Simulation summary

Task: estimate the r2SCAN result for a Ga atom (bonded to 4 O; 3.99 Å from the defect) at an O vacancy (charge 0; the missing O was bonded to 1 In, 1 Ga and 1 Zn; nearest metals Ga at 1.5 Å, In at 1.9 Å, Zn at 3.0 Å, Zn at 3.4 Å and Zn at 3.7 Å) in a-InGaZnO4 at a low density of 5.24 g/cm³ (remark: not checked against measurements; a learned potential made the glass; with the core hole its sign may differ).
Answer: Ga 1s BE shift (initial state only) vs. mean Ga BE of the defect-free film -0.07 eV and initial-state contribution to the Ga 1s binding energy shift, referenced to the same atom with no defect present -0.07 eV